Calculated properties

Crystal & System & Theory & Remark & Result \\
\hline
c-Si (Fd-3m) containing 1.5×10²¹ B atoms per cm³ on lattice sites (3.12 at.%) & neutral dopants on a regular lattice, r2SCAN cell of the dopant-free crystal, SOC off & TASK on r2SCAN geometries & not checked against measurements & hole Fermi energy measured down from the top of the valence band 0.445 eV; conduction band minimum relative to the Fermi level 1.447 eV \\
bulk GaAs (F-43m) in which 3.7% of the gallium sites are occupied by cadmium (impurity density 8.1×10²⁰ cm⁻³) & neutral dopants on a regular lattice, r2SCAN cell of the dopant-free crystal, SOC off & LAK on r2SCAN geometries & not checked against measurements & hole Fermi energy measured down from the top of the valence band 0.236 eV; conduction band minimum relative to the Fermi level 1.530 eV \\
2H-WS$_{2}$ (space group P63/mmc) with P replacing 1.56% of the S atoms (5.7×10²⁰ cm⁻³) & bulk layered structure, periodically repeated neutral impurities, r2SCAN+rVV10 lattice of the pure host, spin-orbit coupling not included & r2SCAN on r2SCAN+rVV10 geometries & not checked against measurements & Fermi level position below the VBM in a rigid-band model of the undoped host with the same number of holes 0.357 eV; DOS(E$_{F}$) of the pristine host under equivalent rigid-band hole doping 2.6e+21 per eV per cm³ \\
boron-doped Si$_{3}$Ge (P-4m2) with [B_Si] = 1.5×10²¹ cm⁻³ (4.17% of that sublattice) & ordered alloy, periodic array of neutral dopants, site beside 4 Si, at the undoped r2SCAN lattice, site symmetry -42m, no spin-orbit coupling & DFT-r2SCAN & not checked against measurements; another form is close in energy, and other methods may prefer it & E$_{VBM}$ − E$_{F}$ of the pure host at equal hole concentration with a homogeneous compensating background charge 0.428 eV \\
F-43m InP with [C_P] = 1.2×10²¹ cm⁻³ (6.25% of P sites) & ordered neutral dopants, r2SCAN+rVV10 lattice parameters of the pristine host, spin-orbit coupling neglected & HSE06 on r2SCAN geometries & not checked against measurements & E$_{VBM}$ − E$_{F}$ of the pure host at equal hole concentration with a homogeneous compensating background charge 0.289 eV \\
bulk InAs (F-43m) in which 3.7% of the arsenic sites are occupied by carbon (impurity density 6.6×10²⁰ cm⁻³) & ordered neutral dopants, r2SCAN+rVV10 lattice parameters of the pristine host, spin-orbit coupling neglected & LAK on r2SCAN geometries & not checked against measurements & hole Fermi energy measured down from the top of the valence band 0.184 eV; conduction band minimum relative to the Fermi level 0.636 eV \\
GaN (P63mc) with Zn on 2.08% of the Ga sites (9.2×10²⁰ cm⁻³) & periodic array of neutral dopants, at the undoped r2SCAN lattice, no spin-orbit coupling & DFT-r2SCAN & not checked against measurements & Fermi level position below the VBM in a rigid-band model of the undoped host with the same number of holes 0.133 eV; DOS(E$_{F}$) of the pristine host under equivalent rigid-band hole doping 1.1e+22 per eV per cm³ \\
bulk InAs (F-43m) in which 3.7% of the indium sites are occupied by zinc (impurity density 6.6×10²⁰ cm⁻³) & ordered neutral dopants, r2SCAN+rVV10 lattice parameters of the pristine host, spin-orbit coupling neglected & LAK on r2SCAN geometries & not checked against measurements & Fermi level position below the VBM in a rigid-band model of the undoped host with the same number of holes 0.196 eV; DOS(E$_{F}$) of the pristine host under equivalent rigid-band hole doping 5.2e+21 per eV per cm³ \\
boron-doped 4H-SiC (P6_3mc) containing 1.0×10²¹ cm⁻³ of substitutional B_Si (2.08% of that sublattice) & neutral dopant in a periodic supercell, hexagonal site with 4 C neighbors, undoped r2SCAN lattice parameters, 3m site symmetry, without SOC & HSE06 on r2SCAN geometries & not checked against measurements; another form is close in energy, and other methods may prefer it & E$_{VBM}$ − E$_{F}$ of the pure host at equal hole concentration with a homogeneous compensating background charge 0.183 eV \\
2H-MoS2 (P63/mmc) with P on 2.08% of the S sites (7.7×10²⁰ cm⁻³) & bulk layered crystal, periodic array of neutral dopants, at the undoped r2SCAN+rVV10 lattice, no spin-orbit coupling & HSE06 on r2SCAN+rVV10 geometries & not checked against measurements & hole Fermi energy measured down from the top of the valence band 0.392 eV; conduction band minimum relative to the Fermi level 1.733 eV \\
F-43m SiGe with [Tl_Si] = 1.5×10²¹ cm⁻³ (6.25% of Si sites) & chemically ordered alloy, periodic neutral impurities, r2SCAN lattice of the undoped host, spin-orbit coupling neglected & LAK on r2SCAN geometries & not checked against measurements & E$_{VBM}$ − E$_{F}$ of the pure host at equal hole concentration with a homogeneous compensating background charge 0.440 eV \\
B-substituted Si$_{3}$Ge (P-4m2, 2.08% of Ge atoms replaced, dopant density 2.5×10²⁰ cm⁻³) & chemically ordered alloy, periodic neutral impurities, r2SCAN lattice of the undoped host, spin-orbit coupling neglected & LAK on r2SCAN geometries & not checked against measurements & Fermi level position below the VBM in a rigid-band model of the undoped host with the same number of holes 0.143 eV; DOS(E$_{F}$) of the pristine host under equivalent rigid-band hole doping 2.9e+21 per eV per cm³ \\